{"compound": "MoSnO₅", "space_group": "Amm2", "method": "MACE-MPA-0 (machine-learned potential)", "atomic volume [Å^3/atom]": 14.4}
{"compound": "ScInN2", "space_group": "P3m1", "method": "revTPSS", "atomic volume [Å^3/atom]": 15.2}